Computed values

- Sc5Sb3S (P63/mcm): PET-OMAD-S (machine-learned potential) cell volume per atom 21 Å3/atom
- monoclinic Sn3SeTe2 (C2/c, #15), ε_biax = -1.6% in the (001) plane: r2SCAN a 7.509 Å, cell length b 13.13 Å, c 7.778 Å, ρ 6.327 g/cm^3, average nearest-neighbour interatomic distance 3.054 Å, shortest bond length from Sn to its first coordination sphere 3.012 Å
- Ru7Pt (Fmm2), +2% uniaxial strain along [010]: PBEsol DOS within ~0.2 eV of EF 0.890 states/eV per atom, energy relative to the unstrained structure 9.892 meV atom⁻¹, applied uniaxial stress (σ > 0 for tension) 11.46 GPa
- orthorhombic Ga2AlN2P (Imm2, #44): PBEsol bulk modulus K 140 GPa